Computed values

According to r²SCAN + Landauer transport, interstitial O atom at the boundary between fcc Ir grains meeting on (1 -4 1)/(-11 -4 5), asymmetric Σ27, 35.4° (MLIP stability rank 112/123 (rank 1 most stable), solute coverage 1.06 atoms/nm²) (remark: this method missed its lab check on pure metals' clean boundaries) has a segregation-induced change in GB specific resistance of 0.106 fΩ m², a RA product of 0.728 fΩ m², an average electron reflection coefficient, incident from the (1 -4 1) grain of 60.1 %, an average electron reflection coefficient, incident from the (-11 -4 5) grain of 59.3 % and an area-normalised Landauer conductance, G/A of 0.8200 ×10¹⁵ S/m². According to LDA + Landauer transport, the Co-doped Σ3 (111)[1-10] coherent twin grain boundary of fcc Rh (on Rh sites, solute coverage 5.33 atoms/nm²) (remark: the same calculation in r2SCAN missed its lab check on pure metals' clean boundaries; what a magnetic solute adds depends strongly on the functional; may not be converged) has a segregation-induced change in GB specific resistance of 0.131 fΩ m², a RA product of 0.209 fΩ m², a mean electron reflectance of 31.5 % and an area-normalised Landauer conductance, G/A of 1.511 ×10¹⁵ S/m². At the PBEsol + Landauer transport level, Cl segregated to the (21-31) twin boundary in hexagonal close-packed Ru (on Ru sites, solute coverage 3.21 atoms/nm²) (remark: the same calculation in r2SCAN missed its lab check on pure metals' clean boundaries; may not be converged) shows a segregation-induced change in GB specific resistance of 0.176 fΩ m², a RA product of 0.943 fΩ m², a mean electron reflectance of 58.7 % and an area-normalised Landauer conductance, G/A of 0.6223 ×10¹⁵ S/m². At the PBEsol + Landauer transport level, the O dopant at a symmetric tilt grain boundary in bcc W (Σ17, boundary plane (530), rotation axis [001]) (interstitial solute, areal density 3.42 nm⁻²) (remark: the same calculation in r2SCAN missed its lab check on pure metals' clean boundaries; the solute changed the boundary's structure; the functionals differ widely on the added resistance; may not be converged) shows a segregation-induced change in GB specific resistance of -0.16 fΩ m², a RA product of 1.24 fΩ m², a mean electron reflectance of 53.4 % and an area-normalised Landauer conductance, G/A of 0.4300 ×10¹⁵ S/m². According to r²SCAN + Landauer transport, fcc Cu Σ7 (111) twist boundary with Mg (on Cu sites, solute coverage 0.86 atoms/nm²) (remark: this method missed its lab check on pure metals' clean boundaries; the solute changed the boundary's structure; may not be converged) has a segregation-induced change in GB specific resistance of -0.003 fΩ m², a RA product of 0.101 fΩ m², a mean electron reflectance of 10.1 % and an area-normalised Landauer conductance, G/A of 1.003 ×10¹⁵ S/m². At the r²SCAN + Landauer transport level, Ru_Al at the Σ7 (321)[-111] STGB in CsCl-type NiAl (areal solute density 1.09 atoms/nm²) (remark: this method missed its lab check on pure metals' clean boundaries; may not be converged) shows a segregation-induced change in GB specific resistance of 0.18 fΩ m², a RA product of 0.919 fΩ m², a mean electron reflectance of 49.0 % and an area-normalised Landauer conductance, G/A of 0.5327 ×10¹⁵ S/m². At the r²SCAN + Landauer transport level, Mo occupying the Cu site at the (211) twin boundary in θ-CuAl2 (areal solute density 2.71 atoms/nm²) (remark: this method missed its lab check on pure metals' clean boundaries; may include another fault beside the boundary; may not be converged) shows a segregation-induced change in GB specific resistance of 0.277 fΩ m², a RA product of 1.19 fΩ m², a mean electron reflectance of 53.1 % and an area-normalised Landauer conductance, G/A of 0.4461 ×10¹⁵ S/m². At the r²SCAN + Landauer transport level, Ni_Al substitution at the Σ3 (111)[1-10] STGB in CsCl-type RuAl (areal solute density 1.62 atoms/nm²) (remark: this method missed its lab check on pure metals' clean boundaries; may not be converged; its magnetic state is unsure) shows a segregation-induced change in GB specific resistance of 0.32 fΩ m², a RA product of 1.83 fΩ m², a mean electron reflectance of 71.7 % and an area-normalised Landauer conductance, G/A of 0.3927 ×10¹⁵ S/m².